Sr4Ta25O40 [P2/m]; r2SCAN meta-GGA; shear modulus 90 GPa; Young's modulus 236 GPa
Hg2NiO6Te [R-3]; r2SCAN+U; shear modulus 64 GPa; Young's modulus 168 GPa
Be2Zr [P6/mmm]; r2SCAN meta-GGA; shear modulus 100 GPa; Young's modulus 237 GPa
LiMnO4Sn [Imma]; r2SCAN+U; shear modulus 62 GPa; Young's modulus 157 GPa
BaCo2Ge2 [I4/mmm]; r2SCAN meta-GGA; shear modulus 36 GPa; Young's modulus 90 GPa
inverse perovskite Er3InN; DFT (PBEsol); shear modulus 75 GPa; Young's modulus 180 GPa
CaO6RuSrY [Pc]; r2SCAN meta-GGA; shear modulus 73 GPa; Young's modulus 188 GPa
Sc3InO [Pm-3m]; r2SCAN+rVV10; shear modulus 70 GPa; Young's modulus 174 GPa
Hf3Ni3Sb4 [I-43d]; DFT (PBEsol); shear modulus 75 GPa; Young's modulus 191 GPa
FeZn [P4/mmm]; r2SCAN meta-GGA; shear modulus 55 GPa; Young's modulus 147 GPa
CoF5Sr [P21/c]; r2SCAN+U; shear modulus 29 GPa; Young's modulus 76 GPa
BS4Y5 [C2/m]; r2SCAN meta-GGA; shear modulus 62 GPa; Young's modulus 151 GPa
SiTaTi [Fmmm]; r2SCAN meta-GGA; shear modulus 128 GPa; Young's modulus 314 GPa
calcite-type InBO3 [R-3c]; r2SCAN meta-GGA; shear modulus 77 GPa; Young's modulus 202 GPa
Ga3AlSb4 [P-43m]; r2SCAN+rVV10; shear modulus 34 GPa; Young's modulus 85 GPa
La2MgNiO6 [R-3]; r2SCAN+U+rVV10; shear modulus 76 GPa; Young's modulus 200 GPa
GeIn2S4 [C2/m]; r2SCAN meta-GGA; shear modulus 28 GPa; Young's modulus 73 GPa
B6Ba6MnO18Y [P-1]; r2SCAN+U; shear modulus 40 GPa; Young's modulus 104 GPa
InMgSr3 [Cmcm]; DFT-LDA; shear modulus 16 GPa; Young's modulus 39 GPa
EuLi2S4Si [I-42m]; r2SCAN meta-GGA; shear modulus 28 GPa; Young's modulus 70 GPa
OZnZr3 [Cmcm]; r2SCAN meta-GGA; shear modulus 81 GPa; Young's modulus 205 GPa
B2Ni5O10Zr [Pmc21]; r2SCAN+U; shear modulus 70 GPa; Young's modulus 185 GPa
KMgP [P4/nmm]; r2SCAN meta-GGA; shear modulus 22 GPa; Young's modulus 54 GPa
Cd2Pt3 [I4/mmm]; r2SCAN meta-GGA; shear modulus 56 GPa; Young's modulus 152 GPa